Crystal & Space group & System & Functional & Result \\
\hline
BaSr2CaSe4 & Cmmm & -1.5% biaxial strain in the (010) plane & GGA-PBEsol & average volume per atom 29.1 Å3/atom \\
MgCu₂GeTeSe₃ & Cm & - & revTPSS & calculated bandgap energy 0.22 eV \\